When a neutral N vacancy (next to 3 Al and 1 Sc) in ScInAl2N4 in P3m1 (32-atom cell, from the pure elements) is calculated with r²SCAN, the energy of formation is 5.0 eV. We ran PET-OMAD-S (machine-learned potential) on a neutral vacant Ru site in RuPdSi4 in R-3m (supercell size: 24 atoms, reference: pure elements) and found that its energy of formation is 2.1 eV. When a neutral As vacancy (next to 2 As, 1 Cd and 1 Zn) in Zn3CdAs8 in C222 (24-atom cell, from the pure elements) is calculated with r²SCAN, the energy of formation is 1.7 eV. When a neutral vacant Al site (site 2 of 2) in ScBiAl2O6 in R3 (supercell size: 40 atoms, reference: pure elements) is calculated with GGA-PBEsol, the energy of formation is 9.8 eV. When neutral antisite Sn on the S sublattice (site 3 of 4) in Sn4S4Se3Te in P3m1 (supercell size: 36 atoms, reference: pure elements) is calculated with LDA (remark: doubtful: it includes the strain energy of another functional's geometry), the energy of formation is 1.5 eV. We ran GGA-PBEsol on a neutral vacant O site (site 1 of 2) in Rh2O3(II)-type In2O3 (40-site supercell, μ_O at the O-rich limit) and found that its energy of formation is 3.7 eV. We ran PBEsol+SOC on a neutral vacant Si site in HfPtSi in F-43m (supercell size: 24 atoms, reference: pure elements) and found that its energy of formation is 3.9 eV. We ran optB88-vdW on a neutral vacant Pt site (next to 2 S and 4 Se) in TaPt3S2Se6 in Pm (supercell size: 36 atoms, reference: pure elements) (remark: doubtful: it includes the strain energy of another functional's geometry) and found that its energy of formation is 2.4 eV. We ran MACE-MPA-0 (machine-learned potential) on a neutral As vacancy (site 1 of 5) in In3Al2As5 in Cm (30-atom cell, from the pure elements) and found that its energy of formation is 2.1 eV. We ran GGA-PBEsol on a neutral vacant O site (site 6 of 6) in Al3GaO6 in Cm (supercell size: 30 atoms, reference: pure elements) and found that its energy of formation is 6.5 eV. We ran PET-OMat-S (machine-learned potential) on neutral antisite In on the Se sublattice (site 1 of 3) in In3GaSe3S in P3m1 (supercell size: 32 atoms, reference: pure elements) (remark: doubtful: it includes the strain energy of another functional's geometry) and found that its energy of formation is 2.5 eV. We ran GGA-PBEsol on neutral N at an interstitial site in Li3Ti8O16 in P-4m2 (supercell size: 27 atoms, reference: pure elements) and found that its energy of formation is 2.5 eV. When a neutral vacant Pd site in CoPd in R-3m (32-site supercell, μ_Co at the Co-rich limit) is calculated with GGA-PBEsol, the energy of formation is 2.0 eV. When a neutral S vacancy in Pb3S2Se in Immm (30-atom cell, from the pure elements) is calculated with PW91 (remark: doubtful: it includes the strain energy of another functional's geometry), the energy of formation is 1.9 eV. When a neutral Te interstitial in NaAgTe in P4/nmm (24-atom cell, from the pure elements) is calculated with SevenNet-l3i5 (machine-learned potential), the energy of formation is 1.4 eV. We ran r²SCAN+D4 on a neutral vacant Ga site (next to 4 Sb) in In2Ga2AsSb3 in P1 (supercell size: 32 atoms, reference: pure elements) (remark: doubtful: it includes the strain energy of another functional's geometry) and found that its energy of formation is 2.5 eV. We ran GGA-PBE on a neutral vacant N site in c-Hf3N4 (28-site supercell, μ_N at the N-rich limit) (remark: doubtful: it includes the strain energy of another functional's geometry) and found that its energy of formation is 3.5 eV. When neutral antisite Na on the Se sublattice in Na2SeO4 in Fddd (supercell size: 28 atoms, reference: pure elements) is calculated with MACE-MPA-0+D3(BJ) (machine-learned potential), the energy of formation is 8.8 eV. When a neutral O vacancy (next to 1 Cu and 3 Ga) in Cu2InGaO4 in P-3m1 (32-atom cell, from the pure elements) is calculated with MACE-MPA-0 (machine-learned potential), the energy of formation is 4.4 eV. We ran PET-OMAD-S (machine-learned potential) on a neutral vacant C site in Nb2CN in R-3m (supercell size: 28 atoms, reference: pure elements) and found that its energy of formation is 0.8 eV. When a neutral vacant Au site in AuCuO in Cmme (supercell size: 24 atoms, reference: pure elements) is calculated with GGA-PBEsol (remark: doubtful), the energy of formation is -0.2 eV. We ran GGA-PBEsol on a neutral vacant Ti site (site 2 of 2) in HfTi4Se10 in P-3m1 (supercell size: 45 atoms, reference: pure elements) (remark: doubtful: it includes the strain energy of another functional's geometry) and found that its energy of formation is 5.8 eV. We ran vdW-DF on a neutral vacant Mo site (site 1 of 3) in Mo2SeTe3 in P-6m2 (supercell size: 36 atoms, reference: pure elements) (remark: doubtful: it includes the strain energy of another functional's geometry) and found that its energy of formation is 2.5 eV. We ran GGA-PBE on a neutral Si-on-Ni antisite in NiSi3P4 in Fmm2 (under +0.75% of biaxial strain in the (110) plane, 32-atom cell, from the pure elements) (remark: doubtful: it includes the strain energy of another functional's geometry) and found that its energy of formation is 4.0 eV. We ran GGA-PBEsol on a neutral vacant F site (site 1 of 4) in β-AlF3 (24-site supercell, μ_F at the F-rich limit) and found that its energy of formation is 6.8 eV. When a neutral vacant Ga site in GaSb in P3m1 (36-site supercell, μ_Sb at the Sb-rich limit) is calculated with PET-OMAD-S (machine-learned potential), the energy of formation is 1.7 eV. When a neutral vacant C site (site 1 of 3) in a sheet of PbSi3C3Sn (supercell size: 32 atoms, reference: pure elements) is calculated with GGA-PBEsol, the energy of formation is 2.3 eV. We ran PBE+D3(BJ) on a neutral Hf vacancy in HfTiTe4 in P-3m1 (24-atom cell, from the pure elements) and found that its energy of formation is 4.2 eV. When neutral antisite Te on the Se sublattice (site 1 of 3) in Nb2Se3Te in P3m1 (in-plane strain: +1% biaxial, plane: (0001), cell size: 24 atoms, μi = μi(pure element)) is calculated with optB88-vdW (remark: doubtful: it includes the strain energy of another functional's geometry), the energy of formation is 0.7 eV. When neutral antisite Si on the Os sublattice in B20 OsSi (32-site supercell, μ_Os at the Os-rich limit) is calculated with SevenNet-l3i5 (machine-learned potential), the energy of formation is 1.2 eV. When a neutral S interstitial in ZnS in Cm (30-atom cell, Zn-rich) is calculated with LDA (remark: doubtful: it includes the strain energy of another functional's geometry), the energy of formation is 3.6 eV. We ran SevenNet-l3i5 (machine-learned potential) on a neutral Zr-on-Ge antisite (4-fold site) in ZrGe5N8 in R-3m (28-atom cell, from the pure elements) and found that its energy of formation is -3.0 eV.